Aurivillius-phase SrBi2Ta2O9 (space group Cmc21), Mn at an interstitial site (Mn_i)
functional: r2SCAN
remark: a lower state may be missing
local moment on the Mn atom (charge +1, in its PAW sphere): 3.96 μB